Calculated properties

1. NiPt2, (0001) thin film, thickness ≈ 13 Å, indexed as {111} in the underlying cubic cell, Ir substituted for the outermost Pt: PBE WF 5.5 eV
2. Ga3Al5As4Sb4 (#6): PET-MAD-S 1.6 (machine-learned potential) K0 58 GPa
3. WTeMo2O12 (Cm): PBEsol (remark: doubtful) theoretical VBM–CBM gap 0.8 eV
4. tetragonal YOCl, point defect Sr_Y, site fraction 1/8: PBEsol (remark: doubtful: it includes the strain energy of another functional's geometry) ΔE_sub 3.9 eV
5. Hf2TaNbTi4O16 (Imm2): PBEsol (remark: doubtful) density of states within about 0.4 eV of the Fermi energy 0.322 states/eV per atom, DOS spin polarization near EF 46.85 %
6. PdNiGe (#189): r2SCAN (remark: doubtful: it includes the strain energy of another functional's geometry) E_f -0.3 eV per atom
7. Ni5Pt(100) slab (#12), 12.2 Å thick film: MEAM (force field) surface energy 1.5 J m⁻²
8. Cu5Pt(100) slab (#12), 15.7 Å thick film: PBEsol WF 4.6 eV
9. fcc Au(001) slab, 4.2 Å thick film: PBEsol surface energy 1.2 J m⁻²; vs experiment: Au (fcc, Fm-3m): mean surface energy = 1.4 J/m²
10. BiInNi3 (#187), neutral point defect Ni_In, 30-atom cell, μi = μi(pure element): MACE-MPA-0 (machine-learned potential) E_f 1.9 eV
11. Au4CaSrO8 (#82), point defect Cl_O (site 2 of 2), Cl doping level: 12.5%: PBE+D3 theoretical largest spacing between adjacent energy levels near the Fermi level 1.111 eV, theoretical energy separation between the highest filled and lowest empty states 0.000 eV
12. rock-salt LaSe(001) slab, 12.2 Å thick film: BLYP density of states within about 0.2 eV of the Fermi energy 0.695 states/eV per atom